{"compound": "HfZrO4", "space_group": "Pc", "system": "Al on Hf's site next to a vacancy of O, polar orthorhombic phase, Hf and Zr in alternate (001) planes, charge +2, spin 1/2, on the O site with 2 Hf and 2 Zr at a mean 2.19 Å, about C1 symmetry, nucleus: O with 1 Al at 1.96 Å, 1 Hf at 2.05 Å and 1 Zr at 2.19 Å, 2.39 Å from the atom with the most spin", "method": "hybrid DFT (HSE06)", "isotropic ¹⁷O HFCC [MHz]": -36.8, "A_dip(¹⁷O) (A∥ = A_iso + 2A_dip) [MHz]": -29.1, "¹⁷O quadrupole coupling constant [MHz]": -2.01, "EFG asymmetry parameter η": 0.50, "integrated spin magnetization in the atom's Voronoi volume [electrons]": 0.173, "net s-electron spin within the atom's projector augmented-wave sphere [electrons]": 0.006}